Computed values

crystal, space group, theory, main peak position of the TDDFT energy-loss function [eV]
ordered BaGa₀.₅Al₁.₅S₄, Pm, time-dependent r2SCAN, 20.5